DFT results

Formula & Symmetry & Functional & Result \\
\hline
Rb2SrZn2Se4 & C2/m & r2SCAN+rVV10 & mean electron mass 0.25 m_e \\
CuAgS & Cmcm & r2SCAN & gap slope with pressure 47.6 meV/GPa; theoretical gap slope with log volume -2.12 eV; theoretical least direct gap slope with log volume -2.13 eV; hydrostatic bulk modulus 44.5 GPa \\
Cu6CaSb2 & P4/mmm & r2SCAN & permittivity at 633 nm (ε1) -4.8; permittivity at 633 nm (ε2) 12 \\
MgSr2SbO6 & R-3 & r2SCAN & interband ε2 (3 eV) 0.03; interband ε2 (5 eV) 0.12 \\
SnRbBr2Cl & I4/mcm & r2SCAN+rVV10 & field gradient Vzz (Rb) -3.08 ×10²¹ V/m²; field gradient's asymmetry (Rb) 0.00; quadrupole coupling size (Rb) 9.93 MHz; highest NQR line (Rb) 4.96 MHz; field gradient Vzz (Sn) 1.22 ×10²¹ V/m²; field gradient's asymmetry (Sn) 0.00 \\
UBi2NaS6 & R3 & r2SCAN+rVV10 & electron density of states mass 7.6 m_e; effective density of conduction states at 300 K 5.2e+20 per cm³; distance to the next conduction band of its spin 0.01 eV; distance to the conduction bottom of the other spin 0.36 eV; hole density of states mass 16 m_e; effective density of valence states at 300 K 1.6e+21 per cm³ \\
SnGaSc4N2 & P-6m2 & r2SCAN & volume 16 Å³/atom \\
Ba7B4Se13 & C2/c & r2SCAN+rVV10 & hole mass (at 2° from [101]) 4.9 m_e; hole mass (along b) 8.3 m_e; hole mass (at 2° from [10−1]) 8.8 m_e \\
InCu2Gd2 & P4/mbm & r2SCAN & volume 22 Å³/atom \\
VCrInF6 & P312 & r2SCAN+U & electrons per atom (filled shells, V 3d) 3.4; band centre from the valence band top (filled shells, V 3d) -0.72 eV; electrons per atom (filled shells, F 2p) 5.6; band centre from the valence band top (filled shells, F 2p) -6.33 eV \\
C7H15NO5 & P2_1 & r2SCAN+rVV10 & mean Bader charge (C) 0.48 e; mean Bader charge (H) 0.27 e; mean Bader charge (O) -1.25 e; mean Bader charge (N) -1.12 e \\
hexagonal NiCsF3 & P6_3/mmc & HSE06 & theoretical least direct gap 6.19 eV \\
Zr8Sc & I4/mmm & r2SCAN & mean Bader basin volume (Sc) 13.7 Å³; mean Bader basin volume (Zr) 24.6 Å³ \\
C7H16N2O4S & P-1 & r2SCAN+rVV10 & electron density of states mass 1.9 m_e; effective density of conduction states at 300 K 6.5e+19 per cm³; distance to the next conduction band 0.27 eV; hole mass 4.1 m_e; hole density of states mass 9.3 m_e; effective density of valence states at 300 K 7.1e+20 per cm³ \\
Pd2RbSe3 & R-3m & r2SCAN+rVV10 shifted to the HSE06 gap & refractive index at long wavelengths 3.22; electronic permittivity 10.4; refractive index at 589 nm 3.01; birefringence at long wavelengths 0.762; birefringence at 589 nm 0.313; onset of direct absorption at 1 per μm 1.32 eV \\
Cr2LaSi2C & P4/mmm & r2SCAN & reflectance (450 nm) 46 %; reflectance (550 nm) 48 %; reflectance (633 nm) 47 %; reflectance (650 nm) 47 % \\